Q: What does DFT (r2SCAN) give for substitutional arsenic on the selenium site (As_Se) (site 2 of 4) in triclinic FeSb2Se4 (P-1) (on 1 of 16 sublattice sites) (remark: not the ground state; doubtful)?
A: The energy of substitution is 0.82 eV.

Q: What does DFT-PBEsol give for substitutional fluorine on the oxygen site (F_O) (site 2 of 3) in monoclinic TaCsP2O8 (C2/m) (on 1 of 24 sublattice sites)?
A: The energy of substitution is 0.92 eV.

Task: estimate the rev-vdW-DF2 result for substitutional titanium on the niobium site (Ti_Nb) in tetragonal Nb2Ge (I4/mcm) (on 1 of 16 sublattice sites).
Answer: DOS within ~0.4 eV of EF 0.734 states/eV per atom

Task: estimate the SG4 result for substitutional indium on the silicon site (In_Si) in monoclinic LaKSiSe4 (P21) (on 1 of 4 sublattice sites).
Answer: energy of substitution 1.42 eV

Task: estimate the DFT (LDA) result for cubic CmPd3 (Pm-3m) (remark: not the ground state).
Answer: DOS within ~0.2 eV of EF 0.484 states/eV per atom, Fermi velocity averaged over the Fermi surface 4.405 10⁵ m/s, spin polarization near the Fermi level 3.42 % and largest local magnetic moment (spin contribution) 6.555 μ_B

Q: What does DFT (r2SCAN) give for rhombohedral Bi2CuRb2Cs3 (R-3m)?
A: The volume is 44.3 Å^3/atom.

Task: estimate the r²SCAN+rVV10 result for substitutional zirconium on the tantalum site (Zr_Ta) (site 1 of 2) in trigonal Ta2MnS4Se2 (P3m1) (on 1 of 8 sublattice sites) (remark: not the ground state).
Answer: DOS within ~0.4 eV of EF 0.412 states/eV per atom, spin polarization near the Fermi level 15.52 %, total spin magnetic moment of the cell 15.17 μ_B and largest local magnetic moment (spin contribution) 3.380 μ_B

Task: estimate the r²SCAN+rVV10 result for trigonal Ni2H (P-3m1).
Answer: magnetic moment per atom 0.24 μ_B/atom